DFT results

Compound; Case; Functional; Remark; Adiabatic electron affinity [eV]
gaseous Zn(dmae)2; name: bis(2-dimethylaminoethoxo)zinc; r2SCAN-D4//ωB97X-D3(BJ); "not checked against measurements; the ion is at best metastable; a dipole-bound anion wouldn't show in this basis"; -0.34